First-principles data

B-doped wurtzite Al₀.₇₅Sc₀.₂₅N with B on 2.08% of cation sites (fully relaxed Al₃₅Sc₁₂BN₄₈ supercell, one special quasi-random structure) was studied in DFT-HSE06 (remark: this method missed its lab check), where its theoretical band gap E_g (counting any defect levels) equals 4.72 eV.

Within DD-PBE0 on r²SCAN+rVV10 geometries, Be-doped rock-salt MgO (1 Be replacing Mg in 16 formula units) ((111)-oriented film under +1% biaxial strain, space group Cm) (remark: not checked against measurements) is found to have a theoretical band gap E_g of 7.68 eV.

Experiment gives GeO2 (P42/mnm) a band gap of 4.68 eV (rutile). Within G0W0@PBEsol on r²SCAN+rVV10 geometries, rutile GeO2 (P42/mnm) (remark: not checked against measurements) is found to have a theoretical band gap E_g of 4.25 eV.

Within DFT-PBEsol, antipolar o-Hf₀.₅Zr₀.₅O₂ (Pbca) with 6.25% Ga cation substitution compensated by 1.56% vacancies on the O sublattice (lattice-matched to the polar phase's (111) plane under +2% biaxial strain, own minimum-energy orientation, cation disorder from a single Hf₁₅Zr₁₅Ga₂O₆₃ SQS) (remark: not checked against measurements) is found to have a theoretical band gap E_g (counting any defect levels) of 3.75 eV.

Within DD-PBE0 on r²SCAN+rVV10 geometries, rutile TiO2 ((100) film strained 50% of the way to the lattice of IrO2, space group Pnn2) (remark: not checked against measurements; functionals give different space groups) is found to have a theoretical band gap E_g of 3.10 eV.

zinc blende Al0.67Sc0.33N with La on 8.33% of the cation sites (stress-free, one quasi-random Al28Sc16La4N48 cell) was studied in DFT-r2SCAN (remark: the same calculation in HSE06 missed its lab check), where its theoretical band gap E_g (counting any defect levels) equals 2.70 eV.

Nd-doped monoclinic ZrO₂ (P21/c) with Nd on 18.8% of cation sites and charge-compensating vacancies on 4.69% of O sites (fully relaxed Zr₂₆Nd₆O₆₁ supercell, one special quasi-random structure) was studied in r²SCAN+rVV10 (remark: not checked against measurements; 4f levels left out), where its theoretical band gap E_g (counting any defect levels) equals 4.23 eV.

a 5-layer stack of WS2 in AbA BaB CbC BcB CbC stacking (bottom-up stacking notation, uppercase anions) was studied in optB86b-vdW (remark: not checked against measurements), where its theoretical band gap E_g equals 1.09 eV.

Within HSE06 on r²SCAN+rVV10 geometries, Pca2₁ HfO₂ with 3.12% Ba on cation sites, compensated by vacancies on 1.56% of O sites ((111) film, ε_xx = ε_yy = +1%, single SQS cell (Hf₃₁BaO₆₃), lowest unconstrained switching pathway found, 32 f.u. switched) is found to have a theoretical band gap E_g (at the transition state) of 5.72 eV.

Within r²SCAN+rVV10, a 180° ferroelectric domain wall lying in the (112̄0) plane of wurtzite BeO (armchair wall separating inversion domains) (remark: not checked against measurements; small changes of the gap are unreliable) is found to have a theoretical band gap E_g (of a single domain, on the supercell's k-mesh) of 8.54 eV, a theoretical band gap E_g (with the walls, on the supercell's k-mesh) of 8.44 eV, an upward shift of the valence band top from its single-domain position of 0.08 eV and a conduction band edge relative to a single domain's of -0.02 eV.

Within HSE06 on r²SCAN+rVV10 geometries, oxygen-deficient antipolar Pbca HfO₂ with cation fractions of 12.5% La and 6.25% Ce compensated by vacancies at 3.12% of the oxygen positions (fully relaxed Hf₂₆La₄Ce₂O₆₂ supercell, one special quasi-random structure) (remark: not checked against measurements) is found to have a theoretical band gap E_g (counting any defect levels) of 3.85 eV.

Within DFT-PBEsol, zinc blende Al0.67Sc0.33N with Zn on 6.25% of the cation sites and compensating vacancies on 2.08% of the N sites (stress-free, one quasi-random Al29Sc16Zn3N47 cell) (remark: the same calculation in HSE06 missed its lab check) is found to have a theoretical band gap E_g (counting any defect levels) of 0.72 eV.

Within HSE06 on r²SCAN+rVV10 geometries, Y-doped wurtzite Ga₀.₇₅Sc₀.₂₅N with Y on 4.17% of cation sites (zero external stress, single Ga₃₄Sc₁₂Y₂N₄₈ SQS cell, concerted ferroelectric switching via layered hexagonal geometry) is found to have a theoretical band gap E_g (at the transition state) of 2.63 eV.

Within HSE06 on r²SCAN+rVV10 geometries, polar orthorhombic (Pca21) Hf0.5Zr0.5O2 with Gd on 6.25% of the cation sites and compensating vacancies on 1.56% of the O sites ((111) film at 0% biaxial strain, one quasi-random Hf15Zr15Gd2O63 cell) (remark: not checked against measurements; 4f levels left out) is found to have a theoretical band gap E_g (counting any defect levels) of 4.87 eV.

Sc-doped wurtzite AlN with Sc on 50% of cation sites ((0001) film, ε_xx = ε_yy = -3%, single SQS cell (Al₂₄Sc₂₄N₄₈), lowest unconstrained switching pathway found, 48 f.u. switched) was studied in HSE06 on r²SCAN+rVV10 geometries, where its theoretical band gap E_g (at the transition state) equals 3.92 eV.

Within HSE06 on r²SCAN+rVV10 geometries, the 8-formula-unit anatase TiO₂ cell containing 2 Al_Ti and 1 oxygen vacancy (V_O) (lowest arrangement found, (101) film at 0% biaxial strain, space group P-1) (remark: not checked against measurements; the anatase cell is partly reconstructed; for one orientation of the dopants) is found to have a theoretical band gap E_g of 4.42 eV.

wurtzite-structure AlN containing 8.33 at.% magnesium and 8.33 at.% hafnium relative to total cations (zero external stress, single Al₄₀Mg₄Hf₄N₄₈ SQS cell, concerted ferroelectric switching via layered hexagonal geometry) was studied in HSE06 on r²SCAN+rVV10 geometries, where its theoretical band gap E_g (at the transition state) equals 3.37 eV.

lead-doped tetragonal ZrO₂ (space group P42/nmc) with Pb on 9.38% of its cation sites and compensating vacancies on 4.69% of its O sites (fully relaxed Zr₂₉Pb₃O₆₁ supercell, one special quasi-random structure) was studied in HSE06 on r²SCAN+rVV10 geometries (remark: not checked against measurements; the tetragonal cell is distorted, and is tetragonal only on average), where its theoretical band gap E_g (counting any defect levels) equals 4.21 eV.

the tetragonal P42/nmc phase of HfO₂ with Al (6.25% of cation sites) and Si (3.12% of cation sites), charge-balanced by vacancies on 1.56% of the O sublattice (fully relaxed Hf₂₉Al₂SiO₆₃ supercell, one special quasi-random structure) was studied in r²SCAN+rVV10 (remark: not checked against measurements; the tetragonal cell is distorted, and is tetragonal only on average), where its theoretical band gap E_g (counting any defect levels) equals 4.82 eV.

Within DFT-r2SCAN, wurtzite-structure GaN containing 12.5 at.% calcium and 12.5 at.% hafnium relative to total cations (fully relaxed Ga₃₆Ca₆Hf₆N₄₈ supercell, one special quasi-random structure) (remark: the same calculation in HSE06 missed its lab check) is found to have a theoretical band gap E_g (counting any defect levels) of 1.57 eV.

Within HSE06 on r²SCAN+rVV10 geometries, Pca2_1 Hf₀.₅Zr₀.₅O₂:(Al,Ge) with 6.25% Al and 3.12% Ge on the cation sublattice and 1.56% charge-compensating V_O on the O sublattice (cell relaxed to zero stress, single Zr₁₅Hf₁₄Al₂GeO₆₃ SQS, all units switched together through Pbcm, oxygen penetrating the cation planes) is found to have a theoretical band gap E_g (at the transition state) of 4.85 eV.

Within r²SCAN+rVV10, Ga-doped wurtzite Al₀.₇₅Sc₀.₂₅N with Ga on 16.7% of cation sites ((0001) film, equibiaxial strain +2%, one SQS realization, cell contents Al₂₈Sc₁₂Ga₈N₄₈) (remark: the same calculation in HSE06 missed its lab check) is found to have a theoretical band gap E_g (counting any defect levels) of 3.53 eV.

Y/F co-substituted polar orthorhombic HfO₂, Y at 12.5% of the cation sublattice and F at 6.25% of the anion sublattice (unstressed, a single quasi-random Hf₂₈Y₄O₆₀F₄ supercell, uniform P reversal in which polar and spacer layers trade places) was studied in HSE06 on r²SCAN+rVV10 geometries (remark: another path to the same state is lower), where its theoretical band gap E_g (at the transition state) equals 6.51 eV.

Si:ZrO₂ in the antipolar Pbca phase, 6.25 cation% Si (lattice-matched to the polar phase's (111) plane under +2% biaxial strain, own minimum-energy orientation, cation disorder from a single Zr₃₀Si₂O₆₄ SQS) was studied in DFT-PBEsol (remark: not checked against measurements), where its theoretical band gap E_g (counting any defect levels) equals 3.42 eV.